First-principles data

formula	symmetry	system	theory	remark	result	observed
Sr$_{3}$ZnO$_{4}$	#38	-	DD-r2SCANH	-	calculated band gap 4.33 eV	-
C$_{10}$H$_{2}$CuF$_{12}$O$_{4}$	#2	P = 3 GPa	r2SCAN+D3(BJ)-ATM	-	largest spin moment on one atom 0.660 μB	-
HgPb2SnS4	Cmmm	-	hybrid DFT (HSE06)	doubtful: it includes the strain energy of another functional's geometry	formation energy -0.33 eV/atom	-
HfFe$_{4}$Zr	#216	-	PBEsol+SOC	-	net magnetic moment 1.07 μB/atom	-
MgPtNiIn	F-43m	at 4 GPa	revTPSS	-	density of states within about 0.2 eV of the Fermi level 0.504 states/eV per atom; mean Fermi velocity 6.758 10⁵ m/s	-
RbKHgSb	P-3m1	-	DFT-LDA	-	density of states within about 0.2 eV of the Fermi level 0.558 states/eV per atom	-
tetragonal zirconium dioxide	-	-	GW (G₀W₀@PBE)	-	calculated band gap 5.54 eV	band gap = 5.8 eV (tetragonal)
MgBr$_{2}$ (magnesium bromide)	#225	-	GAM	-	volume 27.9 Å³/atom	-